Computed values

Calculations on rhombohedral ReCsO4 (R3) with PBE0 yield a volume of 23.9 Å³/atom.